Computed values

HISS run on diamond cubic Si [Fd-3m], Au on Si's site next to Bi on Si's site, net spin 0 μB at charge 0 and 1 μB at charge -1 (remark: the spin is unsure) finished: generalized coordinate change ΔQ, charge states 0/-1 = 2.32 amu^½ Å, largest atom displacement on changing charge state, 0/-1 = 0.09 angstrom
HISS run on beta-Si3N4 [P63/m], Ge on Si's site next to Hf on Si's site, net spin 1 μB at charge -1 and 0 μB at charge -2, in a metastable form at charge -1 (remark: it has rearranged away from the named sites; one charge is never the lowest (negative U)) finished: generalized coordinate change ΔQ, charge states -1/-2 = 16.05 amu^½ Å, largest atom displacement on changing charge state, -1/-2 = 1.11 angstrom
HSE06 run on Zn on Hf's site near the interface of amorphous HfO2 on amorphous In3GaZn2O8, 1.7 Å into the amorphous HfO2 from interface 2, at a site bonded to 6 O (remark: one site in one model; involves a charge at which the stack's own anions bond to each other; not converged with the cell's size; this method missed its lab check; includes rebonding) finished: offset ΔQ of the potential energy minima in the configuration coordinate diagram, +2/0 = 13.6 amu^½ Å
r2SCAN run on alpha-Al2O3 [R-3c], Tc on Al's site, net spin 3 μB at charge +1 and 2 μB at charge 0 finished: generalized coordinate change ΔQ, charge states +1/0 = 0.90 amu^½ Å, largest atom displacement on changing charge state, +1/0 = 0.07 angstrom
HSE06 run on near-interface arsenic vacancy in the Al2O3/In-terminated InAs(001) stack, 8.2 Å into the InAs from interface 2, the lower cation-terminated (001) face of InAs against Al2O3, at a site bonded to 4 In (remark: one site in one model; one charge is only metastable; this method missed its lab check; includes rebonding) finished: offset ΔQ of the potential energy minima in the configuration coordinate diagram, +3/+1 = 19.3 amu^½ Å
r2SCAN run on monoclinic HfO2 [P2_1/c], H_i-Ti_Hf, spin state with total moment 0 μB for defect charge +1 and 1 μB for defect charge 0, metastable form of the defect at charge +1 finished: generalized coordinate change ΔQ, charge states +1/0 = 1.66 amu^½ Å, largest atom displacement on changing charge state, +1/0 = 0.14 angstrom
DD-r2SCAN run on 3C-SiC [F-43m], interstitial C, net spin 0 μB at charge +2 and 1 μB at charge +1 finished: generalized coordinate change ΔQ, charge states +2/+1 = 1.06 amu^½ Å, largest atom displacement on changing charge state, +2/+1 = 0.08 angstrom
HSE06 run on AlN, Au_Al defect, μ_tot(q = -1) = 1 μB, μ_tot(q = -2) = 0 μB finished: generalized coordinate change ΔQ, charge states -1/-2 = 3.08 amu^½ Å, largest atom displacement on changing charge state, -1/-2 = 0.25 angstrom
DD-r2SCAN run on α-quartz GeO2 [P3_121], Y_Ge defect, μ_tot(q = +1) = 2 μB, μ_tot(q = 0) = 1 μB (remark: it has rearranged away from the named sites; the same atoms are lower as another defect; the spin is unsure) finished: generalized coordinate change ΔQ, charge states +1/0 = 11.09 amu^½ Å, largest atom displacement on changing charge state, +1/0 = 0.81 angstrom
r2SCAN run on α-quartz SiO2 [P3221], C on O's site next to interstitial Cu, net spin 1 μB at charge -2 and 0 μB at charge -3, in a metastable form at charge -2 (remark: one charge is never the lowest (negative U); an unsure charge correction) finished: generalized coordinate change ΔQ, charge states -2/-3 = 1.83 amu^½ Å, largest atom displacement on changing charge state, -2/-3 = 0.10 angstrom
DD-r2SCAN run on GaP, Ag_Ga defect, μ_tot(q = -1) = 1 μB, μ_tot(q = -2) = 0 μB finished: generalized coordinate change ΔQ, charge states -1/-2 = 1.70 amu^½ Å, largest atom displacement on changing charge state, -1/-2 = 0.07 angstrom
HSE06 run on near-interface O interstitial in the m-ZrO2(001)/a-SiO2 stack, 3.6 Å into the monoclinic ZrO2 from interface 1, bonded to 1 O + 3 Zr at charge +2, bonded to 3 Zr at charge -2 (remark: one site in one model; the defect moves or rebonds away from this site; its depth differs with its charge; this method missed its lab check; includes rebonding) finished: offset ΔQ of the potential energy minima in the configuration coordinate diagram, +2/0 = 12.3 amu^½ Å
HSE06 run on MgO, Tc_Mg defect, μ_tot(q = 0) = 1 μB, μ_tot(q = -1) = 0 μB finished: generalized coordinate change ΔQ, charge states 0/-1 = 1.13 amu^½ Å, largest atom displacement on changing charge state, 0/-1 = 0.09 angstrom
DD-r2SCAN run on hexagonal La2O3 [P-3m1], Sb_La defect, μ_tot(q = 0) = 0 μB, μ_tot(q = -1) = 1 μB (remark: one charge is never the lowest (negative U)) finished: generalized coordinate change ΔQ, charge states 0/-1 = 6.93 amu^½ Å, largest atom displacement on changing charge state, 0/-1 = 0.54 angstrom
HSE06 run on near-interface V_C for SiO2 on polar-face 4H-SiC (model 3), 5.8 Å inside 4H-SiC from interface 2, where its C face (000-1) meets SiO2, site bonded to 4 Si (remark: one site in one model; this method missed its lab check; includes rebonding) finished: offset ΔQ of the potential energy minima in the configuration coordinate diagram, 0/-2 = 5.0 amu^½ Å
DD-r2SCAN run on rutile SnO2 [P4_2/mnm], Ag_Sn defect, μ_tot(q = -1) = 2 μB, μ_tot(q = -2) = 1 μB finished: generalized coordinate change ΔQ, charge states -1/-2 = 1.46 amu^½ Å, largest atom displacement on changing charge state, -1/-2 = 0.16 angstrom
DD-r2SCAN run on rhombohedral LaAlO3 [R-3c], Vac_La defect, μ_tot(q = -1) = 2 μB, μ_tot(q = -2) = 1 μB finished: generalized coordinate change ΔQ, charge states -1/-2 = 3.78 amu^½ Å, largest atom displacement on changing charge state, -1/-2 = 0.24 angstrom
HSE06 run on baddeleyite (ZrO2), Tc_Zr defect, μ_tot(q = +3) = 0 μB, μ_tot(q = +2) = 1 μB finished: generalized coordinate change ΔQ, charge states +3/+2 = 1.98 amu^½ Å, largest atom displacement on changing charge state, +3/+2 = 0.17 angstrom
HISS run on wurtzite GaN [P63mc], Cd on Ga's site next to Mg on Ga's site, net spin 2 μB at charge 0 and 1 μB at charge -1 finished: generalized coordinate change ΔQ, charge states 0/-1 = 1.69 amu^½ Å, largest atom displacement on changing charge state, 0/-1 = 0.09 angstrom
HSE06 run on Ga on Hf's site near the interface of amorphous HfO2 on amorphous InGa3Zn2O8, 0.8 Å into the amorphous HfO2 from interface 2, at a site bonded to 6 O (remark: one site in one model; involves a charge at which the stack's own anions bond to each other; this method missed its lab check; includes rebonding) finished: offset ΔQ of the potential energy minima in the configuration coordinate diagram, +1/-1 = 12.0 amu^½ Å
HISS run on cubic diamond (C), Vac_C-Mg_C, spin state with total moment 0 μB for defect charge 0 and 1 μB for defect charge -1, metastable form of the defect at charge -1 (remark: may be a broken-symmetry spin state) finished: generalized coordinate change ΔQ, charge states 0/-1 = 0.54 amu^½ Å, largest atom displacement on changing charge state, 0/-1 = 0.07 angstrom
HSE06 run on diamond-cubic Ge [Fd-3m], P on Ge's site next to Sb on Ge's site, net spin 1 μB at charge +1 and 0 μB at charge 0 (remark: one charge is never the lowest (negative U); it has rearranged away from the named sites; the pair isn't bound at some charges) finished: generalized coordinate change ΔQ, charge states +1/0 = 6.29 amu^½ Å, largest atom displacement on changing charge state, +1/0 = 0.90 angstrom
r2SCAN run on BN [F-43m], Ti on B's site, net spin 0 μB at charge +1 and 1 μB at charge 0 finished: generalized coordinate change ΔQ, charge states +1/0 = 0.49 amu^½ Å, largest atom displacement on changing charge state, +1/0 = 0.04 angstrom
DD-r2SCAN run on hafnon (HfSiO4), N_O defect, spin state with total moment 1 μB for defect charge +2 and 0 μB for defect charge +1, metastable form of the defect at charge +1 (remark: one charge is never the lowest (negative U); the same atoms are lower as another defect) finished: generalized coordinate change ΔQ, charge states +2/+1 = 2.29 amu^½ Å, largest atom displacement on changing charge state, +2/+1 = 0.12 angstrom
r2SCAN run on InGaZnO4 [P2/m], W on In's site next to a vacancy of Zn, with its cations ordered, on the In site with 6 O neighbours at a mean 2.19 Å, net spin 1 μB at charge +2 and 0 μB at charge +1 (remark: one charge would lose its carrier to a band) finished: generalized coordinate change ΔQ, charge states +2/+1 = 1.14 amu^½ Å, largest atom displacement on changing charge state, +2/+1 = 0.07 angstrom
HISS run on beta-Ga2O3 [C2/m], Se on O's site, on the O site with 3 Ga neighbours at a mean 1.91 Å, net spin 1 μB at charge +1 and 0 μB at charge 0 (remark: one charge is never the lowest (negative U)) finished: generalized coordinate change ΔQ, charge states +1/0 = 3.26 amu^½ Å, largest atom displacement on changing charge state, +1/0 = 0.24 angstrom
DD-r2SCAN run on GaAs, Vac_As-Te_As, μ_tot(q = +2) = 0 μB, μ_tot(q = +1) = 1 μB (remark: one charge is never the lowest (negative U)) finished: generalized coordinate change ΔQ, charge states +2/+1 = 5.77 amu^½ Å, largest atom displacement on changing charge state, +2/+1 = 0.61 angstrom
HSE06 run on V_Ge near the GeO2/Ge(001) interface, 0.1 Å from interface 2 in a-GeO2, coordinated by 1 Ge and 3 O (remark: one site in one model; one charge is only metastable; the defect moves or rebonds away from this site; includes a wider rearrangement of the stack; this method missed its lab check; includes rebonding) finished: offset ΔQ of the potential energy minima in the configuration coordinate diagram, 0/-1 = 34.0 amu^½ Å
HSE06 run on H_i in the interfacial region of Si2N2O on Si(001), d = 1.3 Å into Si from interface 2, 2-fold Si coordination for q = +1, 1-fold for q = -1 (remark: one site in one model; a metastable level; this method missed its lab check; includes rebonding) finished: offset ΔQ of the potential energy minima in the configuration coordinate diagram, 0/-1 = 7.1 amu^½ Å
DD-r2SCAN run on CdTe, Te_i defect, μ_tot(q = +2) = 0 μB, μ_tot(q = +1) = 1 μB (remark: the same atoms are lower as another defect) finished: generalized coordinate change ΔQ, charge states +2/+1 = 16.74 amu^½ Å, largest atom displacement on changing charge state, +2/+1 = 1.05 angstrom
HSE06 run on bixbyite In2O3, Re_In defect, 6-coordinate In site, mean In–O bond length 2.19 Å, spin-only moments 1 μB (charge +3) and 2 μB (charge +2) finished: generalized coordinate change ΔQ, charge states +3/+2 = 2.19 amu^½ Å, largest atom displacement on changing charge state, +3/+2 = 0.18 angstrom
HSE06 run on V_O near the Al2SiO5/GaN(0001) interface, depth 2.5 Å in a-Al2SiO5 from interface 2 (N-face GaN (000-1) against Al2SiO5), site coordinated by 1 Al and 1 Si (remark: one site in one model; a nearby site is lower; a lower state of another sort isn't counted; not converged with the cell's size; a lower structure may be missing; this method missed its lab check; includes rebonding) finished: offset ΔQ of the potential energy minima in the configuration coordinate diagram, +2/0 = 10.5 amu^½ Å